Compound	Symmetry	System	Method	Remark	Result
intermetallic LuAuAl	P31m, No. 157	yttrium replacing lutetium (YLu), 1 out of 9	vdW-DF2	doubtful: it includes the strain energy of another functional's geometry	substitution energy E_sub -0.26 eV
CuTa2O6 (copper(II) tantalate)	P-1, No. 2	(001) surface plane, 5.9 Å thick layer	r2SCAN	not the ground state	EA 3.60 eV
ZnLiFrPo2	I-4m2, No. 119	(100) surface plane, 6.8 Å thick layer	SG4	doubtful: it includes the strain energy of another functional's geometry	surface energy 0.30 J/m²
LaSrTeSe	R3m, No. 160	(11-20) surface plane, 8.8 Å thick layer	HSE06	-	work function Φ 2.48 eV
intermetallic Y5InAl4	P4/mmm, No. 123	neutral vacant yttrium site (VY) (site 1 of 3), 40 atoms per supercell	MS0	-	DOS within ~0.4 eV of E_F 0.488 states/eV per atom
intermetallic La4AlSn3	Pmm2, No. 25	germanium replacing aluminum (GeAl), 1 out of 4	PBEsol	-	substitution energy E_sub -0.94 eV
Al4CO4 (aluminium tetraoxycarbide)	Cmc2_1, No. 36	(010) surface plane, 8.6 Å thick layer	optB88-vdW	-	calculated energy band gap 0.48 eV
intermetallic Zr2TaRh	P4/mmm, No. 123	tungsten replacing tantalum (WTa), 1 out of 8	BEEF-vdW	-	DOS within ~0.4 eV of E_F 0.859 states/eV per atom